Formula  Symmetry  Functional  Result
BaCoPdSb2  P4/nmm  r2SCAN meta-GGA  net spin moment 0.00 μ_B/atom
CaTa6Sn6  P6/mmm  r2SCAN meta-GGA  plasma frequency 2.71 eV; RMS Fermi velocity 4.13 ×10⁵ m/s; bulk resistivity × electron mean free path 30.1 ×10⁻¹⁶ Ω m²; ħω_p,min 1.92 eV; maximum plasma energy ħω_p 3.03 eV; product of bulk resistivity and mean free path (ρ0λ) along the optimal axis 24.8 ×10⁻¹⁶ Ω m²
MgNi2Zn  P4/mmm, #123  r2SCAN meta-GGA  plasma frequency 5.03 eV; RMS Fermi velocity 6.52 ×10⁵ m/s; bulk resistivity × electron mean free path 13.4 ×10⁻¹⁶ Ω m²; ħω_p,min 4.39 eV; maximum plasma energy ħω_p 6.10 eV; product of bulk resistivity and mean free path (ρ0λ) along the optimal axis 8.83 ×10⁻¹⁶ Ω m²
CoNi2  Cm, #8  r2SCAN+SOC  MAE per unit volume 1.03 MJ/m³; MAE 0.068 meV per magnetic atom; anisotropy field 2.1 T; magnetic hardness parameter κ 0.94; theoretical maximum energy product 294 kJ/m³; spin-only saturation magnetization μ₀M_s 1.22 T
La4RhGe  P21/m, #11  r2SCAN meta-GGA  average La Bader charge 1.00 e; average Rh Bader charge -2.07 e; average Ge Bader charge -1.92 e
C20H15ClN2O  P-1, #2  r2SCAN+rVV10  hole mass along an axis tilted 10° from [10−1] 0.91 m₀; hole mass along an axis tilted 6° from [101] 4.6 m₀; hole effective mass mh* at 5° from the b* axis 17 m₀
Na2AgYF6  P21/c, #14  HSE06 hybrid DFT  calculated min. direct gap 4.97 eV; calculated band gap with SOC 4.75 eV
Co2Ni8Pd  C2/m, #12  HSE06 hybrid DFT  calculated band-gap energy 0.00 eV
barium gallate  P63, #173  r2SCAN meta-GGA  effective mass of holes in the c direction 2.1 m₀
SrZnOTe  P63mc  r2SCAN meta-GGA  modulus of rigidity 27.1 GPa; Young's modulus 69.2 GPa; Poisson coefficient 0.28; D_calc 5.25 g cm⁻³; bulk modulus 50.6 GPa; universal anisotropy index (5G_V/GR + KV/KR − 6) 0.14
Y5NiGa2  Pbam, #55  r2SCAN meta-GGA  R at λ = 450 nm 45 %; R at λ = 550 nm 49 %; R at λ = 633 nm 55 %; R at λ = 650 nm 56 %
Sc2NiB6  Pbam, #55  r2SCAN meta-GGA  single-crystal elastic constant C44 138 GPa; single-crystal elastic constant C55 131 GPa; single-crystal elastic constant C66 221 GPa
NaCuS2  Pnnm, #58  r2SCAN meta-GGA  energy above hull (E_hull) 33 meV atom⁻¹; cohesive energy (E_coh) 3.35 eV per atom; D_calc 3.18 g cm⁻³
La3Pt8Zn  R3m, #160  r2SCAN meta-GGA  partial DOS of La 5d states at EF per eV and La atom 0.35; partial DOS of La 4f states at EF per eV and La atom 0.053; partial DOS of Pt 5d states at EF per eV and Pt atom 0.29; partial DOS of Zn 3d states at EF per eV and Zn atom 0.003
Hf2Fe3Ir  P63/mmc  r2SCAN meta-GGA  enthalpy of formation -0.44 eV per atom
BiGaO4  Cmmm, #65  HSE06 hybrid DFT  calculated min. direct gap 0.85 eV; calculated band gap with SOC 0.90 eV; calculated minimum vertical band gap in the presence of SOC 0.90 eV